LC-ωPBE-D3(BJ)/SMD//B3LYP-D4 run on the aqueous oxidation of the Si-H bond of SiHF2-H by HO2⁻, 3 further explicit waters, etchant at 1 mol/L, multistep oxidation (remark: this method missed its lab check; the change with temperature is unreliable) finished: log10 of the Eyring rate per bond in s⁻¹ (80 °C, 1 mol/L of etchant) = -2.7
r²SCAN run on amorphous InGaZnO_x (In/Ga/Zn molar ratio 5/1/3), In atom (bonded to 5 O; 2.82 Å from the defect) at an O vacancy holding two H (charge +2; as one H on metal and a hydroxyl; the missing O was bonded to 3 In and 1 Ga; nearest metals Ga at 1.8 Å, In at 2.3 Å, In at 2.3 Å, In at 2.3 Å and In at 3.5 Å) (remark: such values missed their lab check, which had only other elements; a learned potential made the glass) finished: quadrupole coupling C_Q of ¹¹⁵In = -256 MHz, field-gradient asymmetry η = 0.26
HSE06 on r2SCAN+rVV10 geometries run on layered hexagonal phase of AlN with an ytterbium cation fraction of 8.33%, constrained to stay flat, stress-free, one quasi-random Al44Yb4N48 cell (remark: this method missed its lab check; 4f levels left out) finished: calculated band gap (counting any defect levels) = 4.19 eV
DD-PBE0 on r2SCAN+rVV10 geometries run on a (100) superlattice of rutile TiO2 and SnO2, 3 and 3 cation planes in turn, stress-free, space group P2 (remark: not checked against measurements) finished: calculated band gap = 3.70 eV
PW6B95-D3(BJ)//ωB97X-D3(BJ) run on gas-phase ligand-exchange reaction PtCl2(CO)2 + AlI3 → PtClI(CO)2 + AlClI2 (remark: not checked against measurements; the saddle lies below the separated products) finished: activation enthalpy at 298 K (from separated reactants, singlet path) = -69.8 kJ/mol
ωB97M-V//ωB97X-D3(BJ) run on gaseous SiO, name: silicon monoxide (remark: not checked against measurements; more diffuse functions might bind the anion more) finished: adiabatic electron affinity = 0.00 eV, anion vertical detachment energy = 0.05 eV
HSE06//r2SCAN+rVV10 run on originally adsorbate-free amorphous Al2O3 following an uptake of 0.9 HF per nm², reaction HF(g) → HF(surface, split or whole), 1.11 nm² cell (remark: not checked against measurements; a rebuilt layer, which a real surface needn't reach; one patch of a glass that a learned potential made) finished: mean reaction energy (from zero up to this coverage) = -2.54 eV
r²SCAN run on a-InGaZnO4 model prepared by cooling at 3 K/ps, Ga atom (bonded to 4 O; to 5 O without the defect; 3.88 Å from the defect) at interstitial H (charge +1; as a hydroxyl; nearest metals Zn at 2.3 Å, Ga at 2.4 Å, In at 2.5 Å, In at 2.8 Å and Zn at 3.0 Å) (remark: not checked against measurements; a learned potential made the glass; includes a lasting rearrangement of the glass; without the cell's charged background, about 0.2 eV higher per unit of positive charge; with the core hole its sign may differ) finished: initial-state Ga 1s binding-energy shift (relative to its element's mean in the defect-free film) = -0.10 eV, initial-state Ga 1s binding-energy shift (relative to the same atom without the defect) = -0.03 eV
PBEsol + Boltzmann transport with a constant relaxation time run on CsCl-type CdSc, r2SCAN structure (remark: the same calculation in r2SCAN missed its lab check on Hall coefficients for a constant mean free path) finished: ordinary weak-field Hall coefficient at 295 K (negative if electron-like) = 1.50 ×10⁻¹⁰ m³/C
ωB97M-V//ωB97X-D3(BJ) run on dissociative (e,2e) reaction of gas-phase CS2 leading to neutral CS and the S⁺ ion (remark: not checked against measurements) finished: thermochemical threshold energy at 0 K = 14.97 eV
transition-state theory on r2SCAN+rVV10 (no better than guessing on published processes) run on bare W(110) versus amorphous Si3N4 with 4.3 F and 4.3 NH per nm², initial uptake of tetrakis(dimethylamido)hafnium after the inhibitor aniline (100 Pa; a full layer wherever it stays), precursor at 10 Pa (remark: this method missed its lab check on sticking probabilities; first steps on ideal surfaces, not a film's selectivity; one patch of a glass that a learned potential made; the slab has a lower form; this approach missed its lab check on selectivity; uptake on W(110) is rough) finished: log10 of the uptake rate on W(110) over that on fluorinated Si3N4 (150 °C) = -3.2, log10 of the uptake rate on W(110) over that on fluorinated Si3N4 (250 °C) = -2.8, log10 of the uptake rate on W(110) over that on fluorinated Si3N4 (350 °C) = -2.4
CCSD(T)//ωB97X-D3(BJ) run on electron-impact ion-pair formation from gas-phase SiF3(NH3) giving SiF2(NH3)⁺ and F⁻ (remark: not checked against measurements) finished: thermochemical threshold energy at 0 K = 8.94 eV